Ir5 Ti6 (space group Cmmm) by r2SCAN -> average DOS within approximately ±0.4 eV of the Fermi level 0.813 states/eV per atom
Al2 Cu1 (space group P2₁/m) by r2SCAN -> shortest interatomic distance d_min 2.570 angstrom
Al5 Ni4 Ti1 (space group P4/mmm), (101) slab, film 11.2 angstroms in thickness by r2SCAN -> average nearest-neighbour interatomic distance 2.463 angstrom, vertical distance between the film's topmost and bottommost nuclei 10.45 angstrom, shortest interatomic distance d_min 2.350 angstrom
Cr1 F4 Na2 (space group P2₁/c), (010) slab, film 9.4 angstroms in thickness by r2SCAN -> surface formation energy 0.47 J/m²
Bi1 S3 Sb1 (space group C2/m), sheet, number of layers: 2 by rev-vdW-DF2 -> theoretical minimum direct energy gap 0.799 eV
Ti4GaN2 (space group Cmcm), O substituting for N, 25% O by r2SCAN -> a-axis lattice constant 3.138 angstrom, cell length b 10.34 angstrom, c-axis lattice parameter 10.67 angstrom, mean dopant-site bond length (CN = 6) 2.145 angstrom, relative change in mean atomic volume 0.109 %
Ta₂GaC MAX phase, Ag dopant on a Ga site, 1 of 8 replaced by BEEF-vdW -> average DOS within approximately ±0.4 eV of the Fermi level 0.363 states/eV per atom
Cd3 Hg1 Se2 Te2 (space group Pm), neutral Se vacancy defect (next to 3 Cd and 1 Hg), vs. pure elements, 32 atoms/cell by r2SCAN -> defect formation energy 2.06 eV
Cu1 Ru2 Ti3 (space group P4/mmm) by PET-OMAD-S (machine-learned potential) (remark: without LO-TO splitting) -> highest phonon wavenumber at q = 0 (without LO–TO splitting) 319 cm^-1
Ge2 Ni2 Pd1 (space group Pm) by HSE06 -> theoretical energy gap 0.00 eV
Al2 Co1 Ir1 (space group P4/mmm), (110) slab, film 8.3 angstroms in thickness by PBEsol -> work function 5.05 eV
Ag1 Sr8 Zn1 (space group Cmmm) by WC -> ΔH_f -0.04 eV atom⁻¹